Simulation summary

Formula; Space group; Method; m_h* (harmonic average over directions) [m₀]; Largest normal-mode wavenumber at the simulation cell's Brillouin-zone center [cm⁻¹]
InBiV₂O₈; I-4m2; GGA-PBEsol; 1.290; 891.4